Computed values

crystal; space group; case; method; remark; result
F interstitial defect in amorphous Ga2O3; -; fluoride site at q = -1, F–Ga bond lengths 1.95 and 2.00 Å, Fermi level at the CBM, referenced to ½F2; HSE06 (relaxed in HSE06); "a learned potential made the glass; not checked against measurements; one site in one model; includes a lasting rearrangement of the glass"; defect formation energy E^f[X^q] for q = -1 -3.54 eV
free-standing (011) slab of polar orthorhombic (Pca21) Hf0.5Zr0.5O2 with 8 cation layers; -; c as the polar axis, Hf and Zr alternating plane by plane, 2 O removed from each face of the 37 Å² slab cell with 2 F added for each one; r2SCAN+rVV10; "not checked against measurements; the k-mesh can miss a band edge"; "surface ionization energy at the positive end of the polarization 8.19 eV; ionization potential (IP) of the negative polar face 9.86 eV; E_ea (positively polarised face) 4.81 eV; electron affinity of the negative polar surface 6.47 eV; calculated E_g (counting any surface states) 3.39 eV"
amorphous phase of InGaZnO4 (3 K/ps quench); -; O atom (neighbours In at 2.06 Å (which has 6 O), In at 2.09 Å (5 O), In at 2.13 Å (6 O)), quenched structure 4, no defects, broadening of 1 eV, energy axis shifted so the ZnO peak matches experiment; r2SCAN with a full core hole; "such values missed their lab check; a learned potential made the glass"; "oxygen K-edge XAS onset (0.25 Mb cross-section threshold) 531.24 eV; center of gravity of the O K-edge absorption from 528 to 548 eV 538.38 eV; photon energy of the 1st of 3 absorption maxima at the oxygen K edge 533.0 eV; energy position of oxygen K-edge XANES peak 2 of 3 537.5 eV; O K-edge absorption peak energy (3rd of 3 peaks) 541.9 eV"
clean NiSi(010) (Pnma setting, b the shortest axis); -; "surface Si atom (bonded to 4 Ni and Si, and to O of the adsorbate; level with the adsorbate-free surface's top heavy atom) beside intact adsorbed WOCl4, areal coverage of 0.89 per square nanometer"; r2SCAN on r2SCAN+rVV10 geometries; "the thin slab distorts; the surface is metastable, as it has a lower form; at best metastable, as a reacted form is lower"; "initial-state Bader charge of Si (no core hole) 0.98 e; atoms-in-molecules (AIM) charge on Si with the core vacancy present and its charge counted 0.32 e"
moly disilicide; I4/mmm, no. 139; Na-on-Si substitution (NaSi), Δμ_i ≤ 0 and vacancy E_f ≥ 0 as the only bounds on the rich limits, no limits from other compounds; PBEsol on r2SCAN geometries; "not checked against measurements; may not be converged with the cell's size"; "dissolution energy of Na from bulk Na (Mo-rich) 2.72 eV; dissolution energy of Na from bulk Na (Si-rich) 3.63 eV"
(0001) surface of β-Si3N4 with NH2 and NH coverages of 6.0 and 6.0 nm⁻²; -; "C atom (in C2H10HfN3; bonded to 3 H and N; one of 2 alike) of the adsorbed product of the step N-Hf(NH2)(NMe2)2* + NH3 → N-Hf(NH2)2(NMe2)* + HNMe2 (earlier: Hf(NMe2)4 binds at N-H and loses NMe2 as HNMe2, then NH3 replaces the grafted group's NMe2 with NH2, releasing HNMe2), areal coverage of 0.67 per square nanometer"; HSE06 ΔSCF on r2SCAN+rVV10 geometries; "its lab check passed, but had no case like this; the product may have lower forms"; binding energy E_b of the carbon 1s level with respect to the vacuum level of the surface without adsorbates (calibrated to one measured line) 289.13 eV
4H-SiC(0001) with each outermost Si capped by one OH; -; "Cl atom (in ClMoO2; bonded to Mo) of the adsorbed product of the step O-H* + MoO2Cl2 → O-MoO2Cl* + HCl, areal coverage of 1.02 per square nanometer"; r2SCAN ΔSCF on r2SCAN+rVV10 geometries; "not checked against measurements; an idealized termination; the product may have lower forms"; "Cl 2p3/2 binding energy minus that of Cl bonded to Mo in gaseous MoO2Cl2 -3.21 eV; Cl 2p3/2 XPS shift due to initial-state effects, relative to Mo-bound Cl in MoO2Cl2 vapor -2.01 eV; Cl 2p3/2 BE shift due to final-state effects, referenced to Cl bound to Mo in MoO2Cl2 vapor -1.20 eV"
amorphous Ga-Zn oxide (Ga:Zn = 1:5); -; "Ga atom (bonded to 4 O; 2.73 Å from the defect) at interstitial H (charge +1; as a hydroxyl; nearest metals Ga at 2.3 Å, Zn at 2.6 Å, Ga at 2.7 Å, Zn at 2.9 Å and Zn at 3.1 Å)"; r2SCAN meta-GGA; "such values missed their lab check; a learned potential made the glass"; "⁷¹Ga quadrupole coupling C_Q (eQV_zz/h) 12.8 MHz; η_Q 0.85"
the reaction Al(CH3)3* + ScI3* → Al(CH3)3I* + ScI2* on Al/Sc-terminated Al3Sc(111); -; -; harmonic transition-state theory on RPBE//rev-vdW-DF2; "an adsorbate has partly split; the saddle is only one stage's, and another may be higher; a lower minimum than the products' lies just after the saddle; DFT didn't follow the whole path"; log10(k_rev/s⁻¹) at 300 °C, per site at unit coverages 13.1
gas-phase dissociative ionization e⁻ + n-C4F9 → CF3CF2CF2CF + F⁺ + 2 e⁻; -; parent molecule: nonafluorobutyl radical; PBE0-D3(BJ)//ωB97X-D3(BJ); not checked against measurements; 0 K thermochemical limit for the reaction 22.41 eV
Si dangling bond (backed by three N) near the interface of SiO2 on Si3N4 (model 2); -; a-Si3N4 side of interface 1, d = 5.4 Å; HSE06 hybrid DFT; one site in one model; "total spin moment in charge state +1 0.00 μ_B; Si–N bond length, the shortest bond of the Si atom, in charge state +1 1.625 Å; Q(Si) from IAO analysis, charge state +1 1.52 e"
In-Ga-Zn oxide (amorphous, 1:4:1 metal atomic ratio); -; "O atom (bonded to 1 In and 2 Ga; to 1 In and 3 Ga without the defect; 3.14 Å from the defect) at interstitial H (charge -1; as a hydroxyl; nearest metals Ga at 2.4 Å, Ga at 2.5 Å, Ga at 2.9 Å, In at 3.1 Å and Ga at 3.3 Å)"; r2SCAN meta-GGA; "such values missed their lab check; a learned potential made the glass; metals trap two of the electrons, and in HSE06 such forms are almost never as stable as charge +1; the sign means little, as η is near 1"; "oxygen-17 quadrupolar coupling C_Q 4.01 MHz; η_Q 0.90"
methyl-functionalized amorphous SiO2 (model of SiOCH) with 2.8 Si-CH3/nm² and 1.4 OH/nm²; -; "reaction O-H* + Ru(EtCp)2 → O-Ru(EtCp)* + EtCpH (Ru(EtCp)2 = bis(ethylcyclopentadienyl)ruthenium) at a full inhibitor layer of pivalic acid (bound by tBuCOOH + OH* → C5H9O2* + H2O; 0.7 per nm²), A = 1.45 nm², P = 10 Pa"; transition-state theory on optB88-vdW//r2SCAN+rVV10; "not checked against measurements; one patch of a glass that a learned potential made; the slab may have a lower form; with estimated vibrations"; "Arrhenius E_a of the reaction from the adsorbed state at 250 °C 2.21 eV; log10[k(250 °C)/s⁻¹] for the adsorbed precursor state reacting -8.1; log k_b (base 10, backward reaction, s⁻¹) at 250 °C 7.2; Arrhenius activation energy for product desorption into the gas phase at 250 °C 1.33 eV; log10 of the desorption rate constant of the gaseous product in s⁻¹ at 250 °C 6.4; lg of the reactive collision probability at the surface at 250 °C -18.7"
gas-phase dissociative electron attachment e⁻ + Hacnac → acnac + H⁻; -; parent molecule: 4-methylamino-3-penten-2-one, acnac: the neutral radical of the 4-methylamino-3-penten-2-onato ligand; r2SCAN-D4//ωB97X-D3(BJ); not checked against measurements; 0 K thermochemical limit for the reaction 3.28 eV
(-111) surface of monoclinic HfO2, bare at first, after ligand exchange of 6.9 O per nm² at a ratio of 2 F per O; -; removal of one surface atom as HfF4(g), in-plane supercell area: 1.31 nm2; HSE06//r2SCAN+rVV10; "not checked against measurements; an upper bound"; ΔE_rem (minimum over sites found, any ligands supplied by the surface) 3.48 eV
In-Ga-Zn oxide (amorphous, 2:1:3 metal atomic ratio); -; "O atom (neighbours Ga at 1.89 Å (which has 4 O), In at 2.14 Å (5 O), In at 2.24 Å (5 O), In at 2.32 Å (5 O); 2.71 Å from the defect) at interstitial H (charge -1; as H on metal; nearest metals Ga at 1.7 Å, Zn at 2.0 Å, Zn at 2.4 Å, Zn at 2.8 Å and Zn at 3.2 Å)"; r2SCAN ΔSCF; "not checked against measurements; a learned potential made the glass; usually not the lowest form at this charge; without the cell's charged background, about 0.2 eV higher per unit of positive charge"; O 1s core-level binding energy shift relative to the O average in the defect-free film -0.23 eV
reaction Ni(acac)2(g) + 5 AlH3(N(CH3)3)(g) → NiAl3(s) + 2 AlH2(acac)(g) + 5 N(CH3)3(g) + 11/2 H2(g); -; acac: acetylacetonate; optB88-vdW//rev-vdW-DF2; this method missed its lab check, putting depositions too far uphill; "reaction energy (electronic) -3.60 eV; reaction Gibbs energy at 200 °C with all gaseous species at partial pressures of 1 bar -7.81 eV; reaction Gibbs energy at 300 °C with all gaseous species at partial pressures of 1 bar -8.62 eV; reaction Gibbs energy at 400 °C with all gaseous species at partial pressures of 1 bar -9.43 eV"
amorphous gallium zinc oxide with an atomic Ga:Zn ratio of 1:2; -; "O atom (bonded to 4 Zn; 2.81 Å from the defect) at interstitial H (charge +1; as a hydroxyl; nearest metals Zn at 2.5 Å, Zn at 2.5 Å, Zn at 2.5 Å, Zn at 2.9 Å and Ga at 2.9 Å)"; HSE06 on r2SCAN geometries; "such values missed their lab check; a learned potential made the glass; the sign means little, as η is near 1"; oxygen-17 quadrupolar coupling C_Q -2.20 MHz
amorphous gallium zinc oxide with an atomic Ga:Zn ratio of 2:1; -; O atom (bonded to 1 Ga and 2 Zn at 1.84 to 2.01 Å), melt-quench model no. 2, without defects; HSE06 on r2SCAN geometries; "such values missed their lab check; a learned potential made the glass"; oxygen-17 quadrupolar coupling C_Q 4.79 MHz
bare RuAl(110); -; "C atom (in C2CoNO3; bonded to O and Co, and to 2 Ru and Al of the surface) of reacted Co(CO)3(NO) (split into C2CoNO3 (on Al and Ru) and CO (on Ru)), coverage 1.00 per nm²"; RPBE ΔSCF on r2SCAN+rVV10 geometries; "not checked against measurements; other products may be lower"; C 1s BE shift (adsorbate-free surface WF added, ref. C bound to O and Co in Co(CO)3(NO) gas) -3.65 eV
gaseous NbF4; -; -; PBE0-D3(BJ); -; "electric dipole moment 0.00 D; E_HOMO -6.53 eV; calculated HOMO-LUMO gap (E_LUMO − E_HOMO) 3.97 eV; zero-point energy 21.6 kJ/mol; S_m° (T = 298 K) 336 J/(mol K)"
gas-phase reaction InMe2(CH2tBu) → InMe2 + CH2tBu; -; -; ωB97M(2)//PBE0-D3(BJ); not checked against measurements; bond dissociation enthalpy at 298 K 261.5 kJ/mol
elementary step *SiOC(CH3)(CHC(CH3)(O)) → *acac + *Si over Ru(10-15); -; acac: acetylacetonate; harmonic transition-state theory on RPBE//rev-vdW-DF2; -; "log10 of the rate constant of the forward reaction in s⁻¹ at 200 °C 8.1; log10 of the rate constant of the forward reaction in s⁻¹ at 300 °C 9.0; log10 of the rate constant of the forward reaction in s⁻¹ at 400 °C 9.7; log10(k_rev/s⁻¹) at 300 °C, per site at unit coverages 4.2"
the gas-phase dissociative electron attachment e⁻ + Ta(NtBu)(NEt2)3 → Ta(NtBu)(NEt2)2⁻ + NEt2; -; -; r2SCAN-D4//ωB97X-D3(BJ); not checked against measurements; 0 K thermochemical limit for the reaction 3.31 eV
single Na atom on freestanding pristine monolayer 1T-HfSe2; -; relaxed adsorption geometry; r2SCAN+rVV10; the spin state depends on the k-mesh; "μ_Na (Hirshfeld) 0.00 μ_B; total magnetisation 1 μ_B"
In-Ga-Zn oxide (amorphous, 2:1:2 metal atomic ratio); -; "In atom (with a share of the trapped electrons; neighbours O at 2.10, 2.14 and 2.14 Å; nearest metal Zn at 2.54 Å; 4.03 Å from the defect) at interstitial H (charge -1; as a hydroxyl; nearest metals Zn at 2.4 Å, In at 2.5 Å, Zn at 2.7 Å, Zn at 2.7 Å and In at 2.9 Å)"; LAK ΔSCF on r2SCAN geometries; "not checked against measurements; a learned potential made the glass; metals trap two of the electrons, and in HSE06 such forms are almost never as stable as charge +1; includes a lasting rearrangement of the glass; without the cell's charged background, about 0.2 eV higher per unit of positive charge"; In 3d core-level binding energy shift relative to the In average in the defect-free film -0.58 eV
In-Ga-Zn oxide (amorphous, 3:1:2 metal atomic ratio); -; "O atom (bonded to 3 In; to 4 In without the defect; 3.98 Å from the defect) at an O vacancy holding two H (charge 0; as two H on metals; the missing O was bonded to 1 In, 1 Ga and 2 Zn; nearest metals Zn at 1.9 Å, Ga at 1.9 Å, Zn at 2.2 Å, In at 2.8 Å and Ga at 3.4 Å)"; r2SCAN meta-GGA; "such values missed their lab check; a learned potential made the glass; the sign means little, as η is near 1"; "oxygen-17 quadrupolar coupling C_Q -2.92 MHz; η_Q 0.96"
aqueous equilibrium [CeF4(H2O)4]⁻ + F⁻ ⇌ [CeF5(H2O)]²⁻ + 3 H2O; -; -; r2SCAN-D4/SMD//B3LYP-D4 with 12 explicit outer waters; "the same calculation in ωB97M-V/SMD missed its lab check; the method's mean absolute error on like measurements is 1.9 log units; Ce's f orbital was held fixed, which can move it by several kJ/mol"; log10 of the association constant at 25 °C -2.6
adsorbate-free CoSi2(111) cut to expose an intact Si-Co-Si sandwich layer; -; W atom (bonded to 6 C, and to Si of the surface) of intact adsorbed W(CO)6, areal coverage of 0.91 per square nanometer; r2SCAN on r2SCAN+rVV10 geometries; "partly dissociated, with a bond stretched by over 18%; at best metastable, as a reacted form is lower"; "initial-state Bader charge of W (no core hole) 1.49 e; atoms-in-molecules (AIM) charge on W with the core vacancy present and its charge counted 1.15 e; core-hole-induced increase in the adsorbate's Bader electron count (overestimates CT) 0.90"
rutile TiO2 with 1 Al for Ti and 1 interstitial H in 8 formula units; -; lowest arrangement found, (110) film clamped to the lattice of MoO2, space group P1, the ideal rutile cell's axes a ≤ b; DFT-LDA; "not checked against measurements; undoped rutile TiO2 comes out much too soft; includes local shifts around the defects"; "mean Ti polar displacement ⟨u_a⟩ 0.047 Å; mean polar off-centring of titanium along the b axis 0.032 Å; average Ti polar off-centering along c 0.032 Å; ionic polarization calculated from formal charges 12.7 μC/cm2"
rhodium thermal ALD on the Rh(211) surface by alternating Rh(acac)(CO)2 and O2 pulses; -; doses: 10 Pa for 2 s then 100 Pa for 10 s, with 5 s purges, acac: acetylacetonate; a mean-field microkinetic model on r2SCAN+rVV10//rev-vdW-DF2 (worse than guessing on published processes); "this model missed its lab check; every site acts as a step edge in the model; the precursor already loosens a ligand as it lands; the model has no sink for the precursor's carbon, so any that stays limits growth; saturation is unsure, as dense layers rebuild the surface; the slab's lower magnetic state isn't used; self-limited growth"; "net areal density of Rh atoms added per cycle at 200 °C 4.3 atoms/nm²; net areal density of Rh atoms added per cycle at 300 °C 4.7 atoms/nm²; net areal density of Rh atoms added per cycle at 400 °C 5.0 atoms/nm²"
chd adsorbed on Mo/N-terminated β-Mo2N(001); -; chd: 1,3-cyclohexadiene; RPBE//rev-vdW-DF2; the same calculation in rev-vdW-DF2 missed its lab check on binding energies; "harmonic free energy of adsorption at 10 Pa and 200 °C 0.31 eV; harmonic free energy of adsorption at 10 Pa and 300 °C 0.61 eV; harmonic free energy of adsorption at 10 Pa and 400 °C 0.90 eV"